DFT results

| Crystal | Symmetry | Theory | α at 589 nm (direct transitions only) [per μm] | η<sub>max</sub> of an ideal 0.5 μm thick solar cell (direct transitions only) [%] |
|---|---|---|---|---|
| CrSbS | P2<sub>1</sub>3 | r²SCAN shifted to the HSE06 gap | 34 | 16.7 |
| Rb<sub>2</sub>CeNpS<sub>6</sub> | Fm-3m | r²SCAN+rVV10 shifted to the HSE06 gap | 17 | 25.4 |
| Fr<sub>2</sub>LiEuCl<sub>6</sub> | Fm-3m | r²SCAN+rVV10 shifted to the HSE06 gap | 0.00 | 14.1 |
| ThTaN3 | Pm-3m | r²SCAN shifted to the HSE06 gap | 19 | 29.0 |